Computed values

Q: What does DFT-r2SCAN give for orthorhombic RaY2Se4 (space group Pnma, orthorhombic)?
A: The volumetric mass density is 5.71 g/cm³, the energy above the convex hull of competing phases is -65 meV per atom and the cohesive energy is 5.11 eV atom⁻¹.

Task: estimate the DFT-r2SCAN result for orthorhombic Pd6PtAu2Cd9 (space group Cmmm, orthorhombic).
Answer: volumetric mass density 11.92 g/cm³, energy above the convex hull of competing phases 11 meV per atom, cohesive energy 2.99 eV atom⁻¹ and total DOS at the Fermi energy 0.30 per eV per atom